Computed values

* missing O atom with S added, near the boundary of amorphous HfO2 on amorphous In2O3, 0.6 Å into the a-In2O3 from interface 1: DFT-r2SCAN (remark: one site in one model; a lower state of another sort isn't counted; a lower structure may be missing; the passivant doesn't stay bonded at the defect; includes a wider rearrangement of the stack; not checked against measurements) binding energy of S relative to a free S atom (positive if bound), Fermi level at the VBM of amorphous In2O3 6.90 eV, detachment energy of sulfur as a free atom when the Fermi level lies at midgap of amorphous In2O3 4.65 eV